Within r2SCAN molecular dynamics, one impact of a neutral 5 eV F atom on clean (100) surface of TiN (0 K slab, normal-incidence trajectory whose line lies 1.08 Å from N at the top and 1.12 Å from Ti 0.2 Å under the top) (remark: one trajectory, not a mean) is found to have a maximum depth d_max of F below the topmost host atom (negative above it) of -0.85 Å, a projectile–N distance of closest approach of 1.83 Å and a projectile–Ti distance of closest approach of 1.43 Å.